DFT results

Within r²SCAN+U, Ag2Mn(BO3)2 (space group R-3, rhombohedral) is found to have a root-mean-square displacement of Ag along one axis at 298 K of 0.106 angstrom, a root-mean-square displacement of Mn along one axis at 298 K of 0.065 angstrom, a root-mean-square displacement of B along one axis at 298 K of 0.075 angstrom and a root-mean-square displacement of O along one axis at 298 K of 0.087 angstrom.